First-principles data

DFT-PBEsol gives a neutral As-on-In antisite (site 6 of 6) in In6P2As3Sb (space group P1) (24-atom cell, from the pure elements) a formation energy of 1.5 eV.